tetragonal Hf5VRu4 (P4/mmm, #123), (110) surface, t_film = 9.1 Å by r2SCAN (remark: doubtful) → magnetic moment per atom 0.04 μ_B/atom
orthorhombic Sc2MnRh3 (Cmmm, #65), (010) surface, t_film = 6.6 Å by PBEsol → magnetic moment per atom 0.65 μ_B/atom